At the RPBE//r2SCAN+rVV10 level, the etch step Cl2(g) → Cl (held as an anion, near the surface but with no covalent bond to it) + Cl (on a further Si and a further Si), with the surface's Si-Si parted (the first reaction of Cl2 near the Si-Si back bond of (*Si)SiCl3; once the site has reacted with 2 Cl2; Ge in place of one of the site's Si neighbours) on Cl-terminated Si(100)-(2×1), one Cl per dimer atom (1.18 nm² cell) (remark: not checked against measurements; includes the strain of a crowded layer) shows a pre-reaction adsorption energy, negative for a bound state of 0.14 eV and an energy of the product relative to the separated reactants of 1.45 eV. According to r2SCAN+rVV10, the reaction BH3(g) → BH2* + H* (dissociative adsorption) at the two atoms of one dimer (bare Si and bare Si) on clean Si(001)-(2×1) with a single substitutional Ge in the top layer, at the nearest equivalent site not directly bonded to the reaction site (2.36 nm² cell) (remark: not checked against measurements) has an adsorption energy prior to reaction, negative for binding of -2.18 eV and an E(product) − E(separated reactants) of -2.13 eV. According to rev-vdW-DF2//r2SCAN+rVV10, the reaction H(g) + SiH2Cl* → SiH2* + HCl(g) (abstraction by a radical) at a surface C atom on H-terminated 4H-SiC(000-1) (except at the reaction site) (a neighbouring C bears H, 0.98 nm² cell) (remark: not checked against measurements) has an adsorption energy prior to reaction (negative values indicate binding) of -0.10 eV, an energy of reaction ΔEr (reactants and products both separated) of 0.06 eV, a reaction energy ΔEr before product desorption, referenced to the separated reactants of -0.10 eV and a gaseous product desorption energy of 0.16 eV. At the RPBE//r2SCAN+rVV10 level, the reaction O-SiMe3* + ZrCl4 → O-ZrCl3* + SiMe3Cl (inhibitor's displacement; following O-H* + SiMe3(NMe2) → O-SiMe3* + HNMe2; the grafted Si is bonded to one O of the surface) on α-cristobalite SiO2(101) terminated by 4.9 non-geminal single silanol groups per nm² (1.63 nm² cell) (remark: not checked against measurements) shows an adsorption energy prior to reaction, negative for binding of 0.56 eV, an E_rxn (separated products vs. separated reactants) of -0.04 eV, an energy of the adsorbed products relative to the separated reactants, before desorption of 0.70 eV and a product desorption energy of -0.74 eV. At the rev-vdW-DF2//r2SCAN+rVV10 level, the etch step (*N)2(*NH)SiF + HCOOH(g) → (*N)2SiF(OCHO)···*NH2 (HCOOH adding across the Si-N back bond (to *NH)) on β-Si3N4(0001) with surface densities of 6.0 NH2/nm² and 6.0 NH/nm² (1.50 nm² cell) (remark: not checked against measurements) shows a pre-reaction adsorption energy, negative for a bound state of -0.62 eV, an energy of the product relative to the separated reactants of 0.47 eV and a best-site reaction energy, ΔEr, with the separated reactants as the zero of energy of 0.42 eV.